Simulation summary

model 2 of the SiO2/Si(001) interface, Si dangling bond (backed by three Si, a centre of the Pb family) near the interface, 1.1 Å deep in Si, measured from interface 1 by HSE06 (remark: one site in one model; this method missed its lab check) -> Fermi contact coupling of 29Si at the atom carrying the most spin, charge state 0 -230.9 MHz